Calculated properties

Cu diffusion along the Σ5(210)[001] STGB in fcc Ir by GGA-PBEsol (remark: the same calculation in r2SCAN missed its lab check) => Em(Cu_Ir–V_Ir) along [001] 1.58 eV, Em(Cu_Ir–V_Ir) along [1-20] 2.04 eV, barrier to copper migration by an interstitial or interstitialcy mechanism along [001] 1.77 eV, barrier to copper migration by an interstitial or interstitialcy mechanism along [1-20] 2.49 eV